crystal; space group; case; functional; remark; ΔE_sub [eV]
c-Si; -; Ge substitutional, substituted fraction x = 1/32; PBEsol; -; 0.03
In5Al3P2Sb6; Pm, #6; P-site N (next to 3 Al and 1 In), substituted fraction x = 1/4; PBE; doubtful: it includes the strain energy of another functional's geometry; 1.09
TaMoS4; P-6m2, #187; Mo-site In, substituted fraction x = 1/4; PBE+D3(BJ); -; 4.80
defect chalcopyrite ZnGa2Te4; I-4; Cd substituting for Ga (site 1 of 2), 1 in 10; LAK; doubtful: it includes the strain energy of another functional's geometry; 0.69
Ga4TeSe3; P3m1; Sn substituting for Ga (site 2 of 4), 1 in 16; PBE+D3(BJ); doubtful; 1.24
SrCaTi2O6; I-42m, #121; Sr-site Na, substituted fraction x = 1/4; PET-OMat-S (machine-learned potential); -; 3.95
ordered AlP0.6As0.4; I-4m2, #119; Al-site Zn (next to 4 As), substituted fraction x = 1/25; LDA; doubtful: it includes the strain energy of another functional's geometry; 1.46
ordered Mg0.6Zn0.4O; I4/mmm, #139; Mg-site Bi (site 1 of 2), substituted fraction x = 1/15; PET-OMAD-S (machine-learned potential); -; 6.48
calcite-type SrCO3; -; Sr-site Mg, substituted fraction x = 1/8; PBEsol+D3(BJ); doubtful: it includes the strain energy of another functional's geometry; 1.58
HfSSe; P3m1, #156; Se-site Br, substituted fraction x = 1/9; r2SCAN+D3(BJ); -; -0.11
MoSeTe; P-3m1, #164; Se-site As, substituted fraction x = 1/8; LDA; doubtful: it includes the strain energy of another functional's geometry; 1.19
chalcopyrite ZnGeAs2; I-42d, #122; Zn-site Al, substituted fraction x = 1/8; SevenNet-l3i5 (machine-learned potential); -; -0.36